DFT results

Compound  System  Functional  Remark  Result
Ge-alloyed polar Pca2₁ ZrO₂ with Ge on 6.25% of cation sites  Zr₃₀Ge₂O₆₄ SQS (one configuration), (111) film strained biaxially by +2%, collective polarization reversal with role reversal of polar and spacer layers  r2SCAN+rVV10  not checked against measurements; the polar phase is strongly distorted  transition-state energy for polarization switching, relative to the initial polar state 6.7 meV per formula unit; energy of the switched state relative to the initial state, with the dopant sites unchanged 0.0 meV per formula unit; Psp (half the switching charge along c) 35.3 μC/cm²; spontaneous polarization Ps perpendicular to the film plane 20.1 μC/cm²
ZrO₂ (polar orthorhombic Pca2₁) doped with Ba on 3.12% of the cation sublattice and charge-balanced by vacancies on 1.56% of O sites  Zr₃₁BaO₆₃ SQS (one configuration), (001) film strained biaxially by -3%, collective polarization reversal with role reversal of polar and spacer layers  DFT (PBEsol)  not checked against measurements  transition-state energy for polarization switching, relative to the initial polar state 64.6 meV per formula unit; energy of the switched state relative to the initial state, with the dopant sites unchanged 39.1 meV per formula unit; Psp (half the switching charge along c) 58.9 μC/cm²
polar orthorhombic ZrO₂ (space group Pca2_1) with 6.25% of the cations replaced by La and 6.25% by Ta  fully relaxed, one Zr₂₈La₂Ta₂O₆₄ SQS, lowest unconstrained polarization switching pathway found for 32 f.u.  DFT (PBEsol)  not checked against measurements; its saddle is one of uniform reversal  transition-state energy for polarization switching, relative to the initial polar state 23.2 meV per formula unit
polar orthorhombic (Pca21) Hf0.5Zr0.5O2 with La on 12.5% of the cation sites, Ti on 6.25% of the cation sites and compensating vacancies on 3.12% of the O sites  stress-free, one quasi-random Hf13Zr13La4Ti2O62 cell, uniform polarization reversal with oxygen crossing the cation planes, through Pbcm  DFT-LDA  not checked against measurements; includes an atom's hop to another site  transition-state energy for polarization switching, relative to the initial polar state 178.1 meV per formula unit; energy of the switched state relative to the initial state, with the dopant sites unchanged 17.2 meV per formula unit; Psp (half the switching charge along c) 76.8 μC/cm²
ZrO₂ (polar orthorhombic Pca2₁) doped with Mg on 3.12% of the cation sublattice and charge-balanced by vacancies on 1.56% of O sites  (001) film biaxially strained by -1%, one Zr₃₁MgO₆₃ SQS, P reversal in 32 f.u., lowest path found, path unconstrained  HSE06 on r2SCAN+rVV10 geometries  not checked against measurements; the path passes a structure below both polar states  transition-state energy for polarization switching, relative to the initial polar state 33.2 meV per formula unit
orthorhombic Pca2_1 Hf₀.₅Zr₀.₅O₂ with La and Sc on 3.12% and 3.12% of the cation sites and compensating V_O on 1.56% of the O sites  stress-free, single Hf₁₅Zr₁₅LaScO₆₃ special quasirandom structure, collective polarization reversal through the nonpolar tetragonal intermediate  DFT (PBEsol)  not checked against measurements; the tetragonal structure is distorted  transition-state energy for polarization switching, relative to the initial polar state 51.6 meV per formula unit; energy of the switched state relative to the initial state, with the dopant sites unchanged 23.3 meV per formula unit; Psp (half the switching charge along c) 49.1 μC/cm²
polar orthorhombic (Pca21) HfO2 with Ti on 6.25% of the cation sites  (111) film at -1% biaxial strain, one quasi-random Hf30Ti2O64 cell, lowest unconstrained path found for polarization reversal in 32 formula units  DFT-LDA  not checked against measurements  transition-state energy for polarization switching, relative to the initial polar state 38.3 meV per formula unit
GaN (wurtzite), Zn content 16.7% and Hf content 16.7% of cation sites  fully relaxed, one Ga₃₂Zn₈Hf₈N₄₈ SQS, lowest unconstrained polarization switching pathway found for 48 f.u.  DFT-LDA  not checked against measurements  transition-state energy for polarization switching, relative to the initial polar state 87.9 meV per formula unit
polar orthorhombic ZrO₂ (space group Pca2_1) with 12.5% of the cations replaced by Lu and 12.5% by Nb  fully relaxed, one Zr₂₄Lu₄Nb₄O₆₄ SQS, lowest unconstrained polarization switching pathway found for 32 f.u.  DFT-LDA  not checked against measurements  transition-state energy for polarization switching, relative to the initial polar state 26.3 meV per formula unit
polar o-HfO₂ (Pca2_1) with a cation sublattice that is 12.5% Ta and 3.12% vacant, the vacancies compensating the Ta  zero external stress, single Hf₂₇Ta₄O₆₄ SQS cell, concerted ferroelectric switching by O migration across the cation layers via Pbcm  HSE06 on r2SCAN+rVV10 geometries  not checked against measurements  transition-state energy for polarization switching, relative to the initial polar state 188.4 meV per formula unit
Ce-alloyed polar Pca2₁ HfO₂ with Ce on 12.5% of cation sites  zero stress, single Hf₂₈Ce₄O₆₄ SQS cell, homogeneous polarization switching with polar and spacer layers interchanged  r2SCAN meta-GGA  not checked against measurements; another path to the same state is lower  transition-state energy for polarization switching, relative to the initial polar state 55.3 meV per formula unit
wurtzite-type Al₀.₇₅Sc₀.₂₅N substituted with beryllium on 18.8% of the cation sites and compensating nitrogen vacancies on 6.25% of the nitrogen sites  fully relaxed, one Al₂₇Sc₁₂Be₉N₄₅ SQS, lowest unconstrained polarization switching pathway found for 48 f.u.  HSE06 on r2SCAN+rVV10 geometries  not checked against measurements  transition-state energy for polarization switching, relative to the initial polar state 37.7 meV per formula unit
polar orthorhombic (Pca21) Hf0.5Zr0.5O2 with Ca on 3.12% of the cation sites and compensating vacancies on 1.56% of the O sites  (001) film at -2% biaxial strain, one quasi-random Zr16Hf15CaO63 cell, uniform polarization reversal through the tetragonal structure  HSE06 on r2SCAN+rVV10 geometries  not checked against measurements  transition-state energy for polarization switching, relative to the initial polar state 47.4 meV per formula unit
Ce-alloyed polar Pca2₁ Hf₀.₅Zr₀.₅O₂ with Ce on 6.25% of cation sites  ε = +2% (biaxial), (001) film, Hf₁₅Zr₁₅Ce₂O₆₄ SQS supercell, uniform P reversal along the tetragonal-mediated path  HSE06 on r2SCAN+rVV10 geometries  not checked against measurements; the tetragonal structure is no minimum here, so the path may pass by others  transition-state energy for polarization switching, relative to the initial polar state 52.9 meV per formula unit
orthorhombic Pca2₁ HfO₂  (111)-oriented film under -1% epitaxial (biaxial) strain, coherent polarization switching through the tetragonal phase  DFT (PBEsol)  not checked against measurements  transition-state energy for polarization switching, relative to the initial polar state 77.7 meV per formula unit; Psp (half the switching charge along c) 56.4 μC/cm²
wurtzite Ga₀.₇₅Sc₀.₂₅N doped with 12.5% Lu on the cation sites  stress-free, single Ga₃₀Sc₁₂Lu₆N₄₈ special quasirandom structure, collective polarization reversal through the hexagonal-BN-like intermediate  DFT (PBEsol)  not checked against measurements  transition-state energy for polarization switching, relative to the initial polar state 161.4 meV per formula unit; energy of the switched state relative to the initial state, with the dopant sites unchanged 2.9 meV per formula unit; Psp (half the switching charge along c) 109.7 μC/cm²
Te-alloyed polar Pca2₁ HfO₂ with Te on 12.5% of cation sites  stress-free, single Hf₂₈Te₄O₆₄ special quasirandom structure, collective polarization reversal through the nonpolar tetragonal intermediate  r2SCAN+rVV10  not checked against measurements; the tetragonal structure is distorted  transition-state energy for polarization switching, relative to the initial polar state 116.6 meV per formula unit; energy of the switched state relative to the initial state, with the dopant sites unchanged 1.1 meV per formula unit; Psp (half the switching charge along c) 43.6 μC/cm²
polar orthorhombic (Pca21) ZrO2 with Ti on 6.25% of the cation sites  (111) film at -1% biaxial strain, one quasi-random Zr30Ti2O64 cell, lowest unconstrained path found for polarization reversal in 32 formula units  HSE06 on r2SCAN+rVV10 geometries  not checked against measurements  transition-state energy for polarization switching, relative to the initial polar state 20.9 meV per formula unit
Hf₀.₅Zr₀.₅O₂ (polar orthorhombic Pca2₁) doped with Y on 6.25% of the cation sublattice and charge-balanced by vacancies on 1.56% of O sites  Hf₁₅Zr₁₅Y₂O₆₃ SQS (one configuration), (001) film strained biaxially by 0%, collective polarization reversal with role reversal of polar and spacer layers  DFT (PBEsol)  not checked against measurements  transition-state energy for polarization switching, relative to the initial polar state 47.3 meV per formula unit; energy of the switched state relative to the initial state, with the dopant sites unchanged 17.3 meV per formula unit; Psp (half the switching charge along c) 49.0 μC/cm²
wurtzite GaN doped with 25% Sc on the cation sites  (0001) film biaxially strained by -3%, one Ga₃₆Sc₁₂N₄₈ SQS, P reversal in 48 f.u., lowest path found, path unconstrained  r2SCAN meta-GGA  not checked against measurements  transition-state energy for polarization switching, relative to the initial polar state 101.9 meV per formula unit
ZrO₂ (polar orthorhombic Pca2₁) doped with Gd on 6.25% of the cation sublattice and charge-balanced by vacancies on 1.56% of O sites  (001) film biaxially strained by 0%, one Zr₃₀Gd₂O₆₃ SQS, P reversal in 32 f.u., lowest path found, path unconstrained  DFT (PBEsol)  not checked against measurements  transition-state energy for polarization switching, relative to the initial polar state 19.0 meV per formula unit
wurtzite Al₀.₆₇Sc₀.₃₃N doped with 8.33% B on the cation sites  (0001) thin film, in-plane biaxial strain 0%, one Al₂₈Sc₁₆B₄N₄₈ quasirandom supercell, homogeneous ferroelectric switching along the path through the planar h-BN-like configuration  HSE06 on r2SCAN+rVV10 geometries  not checked against measurements  transition-state energy for polarization switching, relative to the initial polar state 204.4 meV per formula unit
Hf₀.₅Zr₀.₅O₂ (polar orthorhombic Pca2₁) doped with Mn on 6.25% of the cation sublattice and charge-balanced by vacancies on 3.12% of O sites  fully relaxed, one Hf₁₅Zr₁₅Mn₂O₆₂ SQS, lowest unconstrained polarization switching pathway found for 32 f.u.  r2SCAN+rVV10  not checked against measurements  transition-state energy for polarization switching, relative to the initial polar state 32.8 meV per formula unit
polar orthorhombic (Pca21) Hf0.5Zr0.5O2 with Mg on 3.12% of the cation sites and compensating vacancies on 1.56% of the O sites  (111) film at -1% biaxial strain, one quasi-random Zr16Hf15MgO63 cell, uniform polarization reversal through the tetragonal structure  DFT (PBEsol)  not checked against measurements  transition-state energy for polarization switching, relative to the initial polar state 48.6 meV per formula unit; energy of the switched state relative to the initial state, with the dopant sites unchanged 11.3 meV per formula unit; Psp (half the switching charge along c) 51.8 μC/cm²
ZrO₂ (polar orthorhombic Pca2₁) doped with La on 6.25% of the cation sublattice and charge-balanced by vacancies on 1.56% of O sites  zero external stress, single Zr₃₀La₂O₆₃ SQS cell, concerted ferroelectric switching by O migration across the cation layers via Pbcm  DFT (PBEsol)  not checked against measurements  transition-state energy for polarization switching, relative to the initial polar state 126.4 meV per formula unit; energy of the switched state relative to the initial state, with the dopant sites unchanged 4.7 meV per formula unit; Psp (half the switching charge along c) 65.7 μC/cm²
polar orthorhombic (Pca21) Hf0.5Zr0.5O2 with Ce on 9.38% of the cation sites  stress-free, one quasi-random Zr15Hf14Ce3O64 cell, lowest unconstrained path found for polarization reversal in 32 formula units  HSE06 on r2SCAN+rVV10 geometries  not checked against measurements; may be too low; the saddle is unconfirmed  transition-state energy for polarization switching, relative to the initial polar state 39.5 meV per formula unit
Hf₀.₅Zr₀.₅O₂ (polar orthorhombic Pca2₁) doped with Gd on 6.25% of the cation sublattice and charge-balanced by vacancies on 1.56% of O sites  ε = -2% (biaxial), (111) film, Hf₁₅Zr₁₅Gd₂O₆₃ SQS supercell, uniform P reversal along the tetragonal-mediated path  DFT (PBEsol)  not checked against measurements  transition-state energy for polarization switching, relative to the initial polar state 44.5 meV per formula unit; energy of the switched state relative to the initial state, with the dopant sites unchanged 24.6 meV per formula unit; Psp (half the switching charge along c) 51.9 μC/cm²
wurtzite GaN doped with 8.33% Gd on the cation sites  (0001) thin film, in-plane biaxial strain -2%, one Ga₄₄Gd₄N₄₈ quasirandom supercell, homogeneous ferroelectric switching along the path through the planar h-BN-like configuration  r2SCAN+rVV10  not checked against measurements  transition-state energy for polarization switching, relative to the initial polar state 594.7 meV per formula unit; energy of the switched state relative to the initial state, with the dopant sites unchanged 0.5 meV per formula unit
polar orthorhombic ZrO₂ containing Ge on 3.12% of cation sites and uncompensated V_O on 1.56% of O sites  zero stress, single Zr₃₁GeO₆₃ SQS cell, homogeneous polarization switching with polar and spacer layers interchanged  DFT-LDA  not checked against measurements  transition-state energy for polarization switching, relative to the initial polar state 41.1 meV per formula unit; energy of the switched state relative to the initial state, with the dopant sites unchanged 19.6 meV per formula unit; Psp (half the switching charge along c) 51.8 μC/cm²
HfO₂ (polar orthorhombic Pca2₁) doped with Sr on 3.12% of the cation sublattice and charge-balanced by vacancies on 1.56% of O sites  -1% biaxially strained (111) film, disorder represented by a single Hf₃₁SrO₆₃ SQS, concerted polarization flip via Pbcm as the oxygens pass between cations from one side of their plane to the other  HSE06 on r2SCAN+rVV10 geometries  not checked against measurements  transition-state energy for polarization switching, relative to the initial polar state 179.4 meV per formula unit
polar orthorhombic HfO₂ (space group Pca2_1) with 12.5% of the cations replaced by Sc and 12.5% by Nb  zero stress, single Hf₂₄Sc₄Nb₄O₆₄ SQS cell, homogeneous polarization switching with polar and spacer layers interchanged  DFT-LDA  not checked against measurements  transition-state energy for polarization switching, relative to the initial polar state 116.2 meV per formula unit; energy of the switched state relative to the initial state, with the dopant sites unchanged 2.6 meV per formula unit; Psp (half the switching charge along c) 58.2 μC/cm²
AlN (wurtzite), Mg content 16.7% and Hf content 16.7% of cation sites  fully relaxed, one Al₃₂Mg₈Hf₈N₄₈ SQS, lowest unconstrained polarization switching pathway found for 48 f.u.  DFT (PBEsol)  not checked against measurements  transition-state energy for polarization switching, relative to the initial polar state 60.6 meV per formula unit